Calculated properties

* Al3 cluster on Co(0001), most stable isomer lying flat on the surface: RPBE minimum Al–Al distance within the cluster 2.74 Å, d_min to surface Co 2.41 Å, overall charge state of the cluster from Bader charge analysis 2.20 e, net spin magnetization of the cluster by Hirshfeld partitioning 0.3 μ_B, metal–support adhesion energy of the whole cluster, with the free cluster held in its adsorbed shape (positive if bound) 6.74 eV
* the gas-phase reaction Al(CH3)3 + Si(NH2)(OSiH3)3 → Al(CH3)2(NH2) + Si(CH3)(OSiH3)3, second reactant: a molecular model of an amino group on oxide; surface modeled: silicon oxynitride: PW6B95-D3(BJ)//ωB97X-D3(BJ) (remark: not checked against measurements) enthalpy change of the reaction at 298 K -42.3 kJ mol⁻¹
* a-Si2N2O with mixed termination (1.7 NH2 + 3.4 OH + 3.4 NH per nm²), MoCl5 adsorbed on a full inhibitor layer of (dimethylamino)trimethylsilane (bound by SiMe3(NMe2) + H* → SiC3H9* + C2H7N; 2.5 per nm²), in-plane cell area 1.18 nm²: transition-state theory on HSE06-D3(BJ)//r²SCAN+rVV10 (remark: not checked against measurements; its electronic state is in doubt; one patch of a glass that a learned potential made; the slab has a lower form; with estimated vibrations) log10 of the rate coefficient for molecular desorption in s⁻¹ at 250 °C 12.8
* amorphous In-Ga-Zn-O (In:Ga:Zn = 5:1:6), O atom (bonded to 1 In and 3 Zn; 3.89 Å from the defect) at interstitial H (charge +1; as a hydroxyl; nearest metals Zn at 2.3 Å, In at 2.4 Å, In at 2.5 Å, Zn at 2.6 Å and In at 3.0 Å): r²SCAN (remark: not checked against measurements; a learned potential made the glass; without the cell's charged background, about 0.2 eV higher per unit of positive charge; with the core hole its sign may differ) O 1s BE shift (initial state only) vs. mean O BE of the defect-free film 0.05 eV, initial-state O 1s core-level binding energy shift relative to the same atom in the defect-free structure 0.07 eV